MoZnO$_{4}$ (space group P-1, triclinic) / PBE+D3 (remark: D3 may have made this false; of the electrons alone, at long wavelengths) / index of refraction (n): 1.93 / birefringence: 0.0700